PBEsol on HSE06 geometries gives a Ge–H defect pair (Ge$_{Si}$–H$_{i}$) in β-silicon nitride (P6$_{3}$/m) (charge 0, spin 1/2, about Cs symmetry, nucleus: N with 2 Si at 1.72 Å and 1 Ge at 1.85 Å, 1.85 Å from the atom with the most spin) (remark: this charge is never the stable one) an isotropic ¹⁴N hyperfine coupling a of 9.75 MHz, an axial ¹⁴N hyperfine coupling b (A∥ = a + 2b) of 7.67 MHz, a quadrupole coupling eQVzz/h of ¹⁴N of -1.79 MHz and a net spin on the atom (in its Voronoi cell) of 0.140 electrons. LAK on r²SCAN geometries gives an O atom (bonded to 2 In, 1 Ga and 1 Zn at 1.82 to 2.27 Å) in InGaZnO$_{4}$ (amorphous, low density, 5.24 g/cm³) (defect-free, melt-quenched sample 7) (remark: such values missed their lab check; a learned potential made the glass) a quadrupole coupling C_Q of ¹⁷O of -3.88 MHz. transition-state theory on r²SCAN+rVV10 predicts that the reaction O-H* + HfCp(NMe2)3 → O-Hf(C5H5)(NMe2)2* + HNMe2 (HfCp(NMe2)3 = (cyclopentadienyl)tris(dimethylamido)hafnium) at a full inhibitor layer of trimethoxy(propyl)silane (bound by Si(nPr)(OMe)3 + H* → SiC5H13O2* + CH4O; 2.8 per nm²) on amorphous SiO2 with 4.1 OH per nm² (1.45 nm² cell, gas at 10 Pa) (remark: not checked against measurements; a higher saddle may lie on the way; no saddle was found; one patch of a glass that a learned potential made; the products lie above the transition state; the slab has a lower form; with estimated vibrations) has a log10 of the reaction probability per collision (250 °C) of -31.6. r2SCAN predicts that In2O3 (Ia-3) with Nb on 3.12% of the In sites (9.5×10²⁰ cm⁻³) (periodic array of neutral dopants, site beside 6 O, at the undoped r2SCAN lattice, site symmetry 2) (remark: not checked against measurements; another form is close in energy, and other methods may prefer it) has a mean nearest-neighbor distance of Nb of 2.024 Å, a shortest nearest-neighbor distance of Nb of 1.947 Å, a longest nearest-neighbor distance of Nb of 2.162 Å, a displacement of Nb from the lattice site of 0.05 Å, a mean nearest-neighbor distance of the replaced atom in the undoped host of 2.189 Å and a mean linear lattice strain if the cell were freed of 0.226 %. harmonic transition-state theory on optB88-vdW//rev-vdW-DF2 predicts that MoOCl$_{3}$* + AlH$_{2}$* → AlH$_{2}$Cl* + MoOCl$_{2}$* on Mo(110) (remark: the same calculation in rev-vdW-DF2 missed its lab check on barriers; only an estimate, as no saddle converged; further bonds break past the saddle) has a log10 of the forward rate constant in s⁻¹ (200 °C, per site at unit coverages) of 0.9, a log10 of the forward rate constant in s⁻¹ (300 °C, per site at unit coverages) of 2.9, a log10 of the forward rate constant in s⁻¹ (400 °C, per site at unit coverages) of 4.3 and a log10 of the backward rate constant in s⁻¹ (300 °C, per site at unit coverages) of 1.1. HSE06 predicts that an O-O dimer formed by self-trapped holes (peroxide, defect charge +2) in an amorphous oxide with cation ratio In:Ga:Zn = 5:1:6 (Fermi level at the conduction band minimum, against the perfect film) (remark: a learned potential made the glass; not checked against measurements, and a related check on crystals missed) has a standard deviation over sites at the top of the valence band of the formation energy (charge +2) of 0.25 eV. r²SCAN ΔSCF gives an In atom (neighbours O at 2.14, 2.16, 2.17, 2.25, 2.25 and 2.29 Å; nearest metal In at 3.08 Å; 2.72 Å from the defect) at interstitial H (charge +1; as a hydroxyl; nearest metals In at 2.6 Å, In at 2.7 Å, In at 2.7 Å, In at 2.8 Å and In at 3.0 Å) in amorphous In-Zn oxide (In:Zn = 5:1) (remark: not checked against measurements; a learned potential made the glass; without the cell's charged background, about 0.2 eV higher per unit of positive charge) a core-level In 3d binding-energy shift (relative to its element's mean in the defect-free film) of 0.36 eV. ωB97M-V/C-PCM//B3LYP-D4 gives the reaction SiH$_{2}$F-SiH$_{3}$ + H2O (Si-Si cleavage, aqueous, Si cluster model) (+3 explicit H2O, pure H2O, associative) (remark: this method missed its lab check; in ωB97M-V/SMD it lies below a neighboring minimum, so is no barrier from that side) a Gibbs energy of the first transition state relative to the separated reactants (Si-O forms and 2 H transfers, 25 °C) of 70.6 kJ/mol. B2GP-PLYP-D3(BJ)//ωB97X-D3(BJ) predicts that the gas-phase dissociative ionization e⁻ + Ga(allyl)Me → GaMe + allyl⁺ + 2 e⁻ (remark: not checked against measurements) has a thermochemical threshold energy at 0 K of 8.81 eV. transition-state theory on optB88-vdW//r²SCAN+rVV10 gives WCl5 adsorbed on a full inhibitor layer of aniline (bound by aniline → C6H6N* + ½ H2; 4.5 per nm²), less one molecule per cell, on clean TiN (100) facet (1.78 nm² supercell) (remark: not checked against measurements; the adsorbed precursor is ionized, so this holds only at about one per cell; with estimated vibrations) a Arrhenius activation energy of molecular desorption (400 °C) of 0.97 eV, a log10 of the rate constant of molecular desorption in s⁻¹ (250 °C) of 7.6, a log10 of the rate constant of molecular desorption in s⁻¹ (400 °C) of 9.7 and a log10 of the rate constant of molecular desorption in s⁻¹ (550 °C) of 11.0. ωB97M-V//ωB97X-D3(BJ) predicts that the gas-phase dissociative ionization e⁻ + ZrCp2Me2 → ZrCp2Me⁺ + CH3 + 2 e⁻ (remark: not checked against measurements) has a thermochemical threshold energy at 0 K of 8.35 eV. transition-state theory on HSE06-D3(BJ)//r²SCAN+rVV10 predicts that (cyclopentadienyl)tris(dimethylamido)hafnium adsorbed on a full inhibitor layer of iodoethane (bound by EtI → C2H5* + I*; 1.7 per nm²), less one molecule per cell, on amorphous HfO$_{2}$ with 6.7×10¹⁴ OH/cm² (1.19 nm² supercell) (remark: not checked against measurements; one patch of a glass that a learned potential made; with estimated vibrations) has a Arrhenius activation energy of molecular desorption (250 °C) of 1.51 eV, a log10 of the rate constant of molecular desorption in s⁻¹ (150 °C) of 1.1, a log10 of the rate constant of molecular desorption in s⁻¹ (250 °C) of 4.6 and a log10 of the rate constant of molecular desorption in s⁻¹ (350 °C) of 6.9. r²SCAN+rVV10 gives an O dangling bond (backed by two Hf) with F in place of the O near the interface of amorphous HfO2 on monolayer WSe2 (1.5 Å into the amorphous HfO2 from interface 1) (remark: one site in one model; shallow levels aren't counted) a stable charge across the gap of monolayer WSe2 of 0.00 e. HSE06 gives Sm-doped polar orthorhombic HfO$_{2}$ (Pca2₁) with Sm on 18.8% of cation sites and charge-compensating vacancies on 4.69% of O sites (fully relaxed (zero stress), one Hf$_{26}$Sm$_{6}$O$_{61}$ SQS realization, single ferroelectric domain, Voigt axes 1 ∥ long lattice vector and 3 ∥ P counted from fluorite) (remark: not checked against measurements; the polar phase is strongly distorted) a piezoelectric constant d33 of -1.1 pm/V, a piezoelectric constant d31 of -0.9 pm/V, a piezoelectric constant d32 of -0.5 pm/V, a piezoelectric constant d15 of 2.2 pm/V, a piezoelectric constant d24 of 6.9 pm/V and a piezoelectric constant d33,f of a clamped film (along c) of -1.38 pm/V. r²SCAN+rVV10 predicts that the reaction Si-H* + PH2(tBu) → Si-PH(tBu)* + H2 (PH2(tBu) = (tert-butyl)phosphine) on Si(100)-(2×1):H with one H per dimer atom (1.18 nm² supercell) has a H-H distance at the transition state (a bond that the reaction forms) of 1.30 Å, a P-Si distance at the transition state (a bond that the reaction forms) of 2.31 Å, a Si-H distance at the transition state (a bond that the reaction breaks) of 1.87 Å, a P-H distance at the transition state (a bond that the reaction breaks) of 1.51 Å and a lower bound on the transition state's imaginary frequency of 1228 cm-1. LAK on r²SCAN geometries predicts that bulk SiGe (F-43m) in which 0.926% of the germanium sites are occupied by phosphorus (impurity density 2.2×10²⁰ cm⁻³) (ordered-alloy model without spin-orbit coupling, periodic arrangement of neutral dopant atoms, undoped bulk r2SCAN cell dimensions) (remark: not checked against measurements) has a Fermi level above the conduction band edge (undoped host with as many electrons in jellium) of 0.103 eV. LAK on r²SCAN geometries predicts that an O atom (neighbours Ga at 1.89 Å (which has 4 O), Zn at 1.96 Å (4 O), Zn at 2.04 Å (4 O), Zn at 2.09 Å (5 O); 2.46 Å from the defect) at an O vacancy (charge +2; the missing O was bonded to 1 In and 3 Zn; nearest metals Zn at 2.0 Å, Zn at 2.3 Å, In at 2.4 Å, Zn at 2.6 Å and Zn at 3.3 Å) in amorphous oxide with a metal composition of In:Ga:Zn = 1:1:4 (remark: such values missed their lab check; a learned potential made the glass; the sign means little, as η is near 1) has a quadrupole coupling C_Q of ¹⁷O of -2.81 MHz and a field-gradient asymmetry η of 0.91. HSE06 gives Ti at the Al position in wurtzite aluminum nitride (lowest-energy configuration for each charge state) (remark: not checked against measurements) a change in formation energy at a hydrostatic volume change of -1.5% (charge 0) of 97 meV, a change in formation energy at a hydrostatic volume change of +1.5% (charge 0) of -94 meV, a change in formation energy at -2% biaxial strain in the (001) plane (charge 0) of 275 meV, a change in formation energy at +2% biaxial strain in the (001) plane (charge 0) of -290 meV, a change in formation energy at -1% strain under uniaxial stress along [100] in the most favourable orientation (charge 0) of 37 meV and a change in formation energy at +1% strain under uniaxial stress along [100] in the most favourable orientation (charge 0) of -61 meV. harmonic transition-state theory on r²SCAN+rVV10//rev-vdW-DF2 predicts that the reaction Ru(acac)2(CO)2* → Ru(acac)(CO)2* + acac* on Ru(0001) precovered with 1.9 acac per nm² (1.59 nm² cell, acac: acetylacetonate) (remark: the same calculation in rev-vdW-DF2 missed its lab check on clean surfaces' barriers; a lower path may have been missed; DFT didn't follow the whole path; may be too fast, as any rise to the separated fragments isn't counted) has a log10 of the forward rate constant in s⁻¹ (200 °C) of 2.7, a log10 of the forward rate constant in s⁻¹ (300 °C) of 4.7 and a log10 of the forward rate constant in s⁻¹ (400 °C) of 6.1. r²SCAN molecular dynamics gives one impact of a neutral 25 eV Ne atom on GaN(0001), with three Cl for every four top Ga atoms (incident along the normal, on a line that passes 1.42 Å from Cl 1.8 Å above the top and 0.16 Å from Ga 0.1 Å below the top, slab at 0 K) (remark: not checked against measurements; one trajectory, not a mean) a kinetic energy of the reflected Ne of 9.19 eV, a share of its energy that the reflected Ne keeps of 36.8 %, an exit angle of the reflected Ne (from the normal) of 14 degrees and a scattering angle of the reflected Ne (from its incident direction) of 166 degrees. r²SCAN+rVV10 predicts that wurtzite AlN alloyed with Ca and Zr at 12.5% and 12.5% of the cation sites, respectively (relaxed lattice parameters and positions (zero stress), one Al$_{36}$Ca$_{6}$Zr$_{6}$N$_{48}$ SQS, no configurational averaging) has a density of 3.593 g/cm³, an effective polar phonon frequency (perpendicular to c) of 579 cm-1 and an effective polar phonon frequency (along c) of 495 cm-1. PBEsol predicts that a CuInP2S6-type monolayer of CuInP2Se6 in its polar form (the polar form is taken with its dipole pointing up, doped by two symmetric gates, carriers at 300 K, atoms held fixed, steps are vacuum above minus below, each extrapolated to the plane midway between the outermost atoms) (remark: not checked against measurements) has an electrostatic potential step with 10×10¹³ holes per cm² of 352.7 mV, an electrostatic potential step with 3×10¹³ holes per cm² of 344.3 mV, an electrostatic potential step with 1×10¹³ holes per cm² of 327.8 mV, an electrostatic potential step with no carriers of 316.0 mV, an electrostatic potential step with 1×10¹³ electrons per cm² of 313.3 mV and an electrostatic potential step with 3×10¹³ electrons per cm² of 309.4 mV. r²SCAN+rVV10 gives the reaction O-H* + MoCl5 → O-MoCl4* + HCl at a full inhibitor layer of butylphosphonic acid (bound by BuPO3H2 + OH* → PC4H10O3* + H2O; 4.7 per nm²), less one molecule per cell, on amorphous Ta$_{2}$O$_{5}$ with 4.7×10¹⁴ OH/cm² (1.27 nm² supercell) (remark: not checked against measurements; one patch of a glass that a learned potential made; other bonds change too; the reference layer relaxed to a lower form; the separated products may be too high; the slab has a lower form) a reaction energy (from the separated reactants to the separated products) of 0.24 eV. r²SCAN on HSE06 geometries predicts that Co on Ga's site in β-Ga2O3 (C2/m) (charge -1, spin 3/2, on the Ga site with 6 O at a mean 2.00 Å, about Cs symmetry, nucleus: Ga with 4 O at 1.84 Å, 3.44 Å from the atom with the most spin, mean of 2 alike) (remark: the isotropic part lacks core polarization; in a test radical the isotropic part was over 25% off the all-electron value) has an isotropic ⁶⁹Ga hyperfine coupling a of 3.62 MHz and an axial ⁶⁹Ga hyperfine coupling b (A∥ = a + 2b) of 0.34 MHz. optB88-vdW on rev-vdW-DF2 geometries predicts that an ordered monolayer of the thiol C12H23F3S (R-SH → RS* + ½ H2, R = 12,12,12-trifluorododecyl) on clean Cu(100) (4.51 molecules/nm², 2 per cell) (remark: this kind of calculation missed its lab check; without the metal adatoms that real thiolates bind; such changes were mostly too negative; noisy by about 0.05 eV) has a change in work function on coating of 0.27 eV. PBEsol + Boltzmann transport with a constant mean free path gives InPt$_{2}$Ca$_{2}$ (C2/c) (structure optimized with r2SCAN, axes chosen so that a > c > b) (remark: the same calculation in r2SCAN missed its lab check; the mean Hall coefficient's sign depends on the scattering that is assumed) an ordinary weak-field Hall coefficient at 295 K (negative if electron-like) (averaged over directions) of 2.13 ×10⁻¹⁰ m³/C. r²SCAN ΔSCF gives a Ga atom (neighbours O at 1.85, 1.90, 1.95 and 2.02 Å; H at 1.68 Å; nearest metal In at 3.11 Å; 1.68 Å from the defect) at an O vacancy holding one H (charge +1; as H on metal; the missing O was bonded to 1 In and 3 Ga; nearest metals Ga at 1.8 Å, In at 2.0 Å, Ga at 2.5 Å, Ga at 2.7 Å and Ga at 3.0 Å) in a-InGaO (In:Ga = 1:1) (remark: not checked against measurements; a learned potential made the glass; without the cell's charged background, about 0.2 eV higher per unit of positive charge) a core-level Ga 2p binding-energy shift (relative to its element's mean in the defect-free film) of 0.16 eV. PBEsol predicts that Pt$_{2}$LaSi$_{2}$ (P4/nmm) (at the r2SCAN equilibrium geometry) has a product ρλ of resistivity and mean free path (constant mean free path, along a) of 9.88 ×10⁻¹⁶ Ω m², a product ρλ of resistivity and mean free path (constant mean free path, along c) of 30.1 ×10⁻¹⁶ Ω m² and a product ρλ of resistivity and mean free path (constant mean free path, from the conductivity's mean over directions) of 12.7 ×10⁻¹⁶ Ω m². harmonic transition-state theory on r²SCAN+rVV10//rev-vdW-DF2 predicts that CH$_{3}$N* → CH$_{2}$N* + H* on Ir(111) (remark: the same calculation in rev-vdW-DF2 missed its lab check on barriers) has a log10 of the forward rate constant in s⁻¹ (200 °C) of 4.3, a log10 of the forward rate constant in s⁻¹ (300 °C) of 5.8, a log10 of the forward rate constant in s⁻¹ (400 °C) of 6.9 and a log10 of the backward rate constant in s⁻¹ (300 °C, per site at unit coverages) of 5.2. LAK on r²SCAN geometries gives an H atom (neighbours Zn at 2.20 Å (which has 4 O), In at 2.25 Å (5 O); nearest O at 1.83 and 2.63 Å; H at 0.787 Å) at an O vacancy holding two H (charge +1; as H2; the missing O was bonded to 2 In and 2 Zn; nearest metals In at 2.1 Å, Zn at 2.3 Å, In at 2.6 Å, Zn at 3.0 Å and Ga at 3.4 Å) in amorphous In-Ga-Zn oxide (In:Ga:Zn = 1:1:2) (remark: not checked against measurements; a learned potential made the glass; it may ionize in a larger cell; this form is never the stable one in HSE06) an isotropic ¹H hyperfine coupling of 150 MHz, a principal ¹H hyperfine value (smallest in size) of 148 MHz, a principal ¹H hyperfine value (middle in size) of 150 MHz and a principal ¹H hyperfine value (largest in size) of 152 MHz. r²SCAN with HSE06 band edges gives Nb at the Ga position in zinc blende gallium arsenide (F$\bar{4}$3m) a highest stable charge of 1 e and a lowest stable charge of 0.00 e. harmonic transition-state theory on RPBE//rev-vdW-DF2 predicts that H$_{2}$* → 2 H* on Cp-precovered Rh(111) (1.3 Cp/nm²) (surface cell area 1.57 nm²) has a log10 of the backward rate constant in s⁻¹ (300 °C, per site at unit coverages) of 8.3 and a log10 of the reaction probability per collision from the gas (300 °C, if the layer doesn't block it) of -0.5.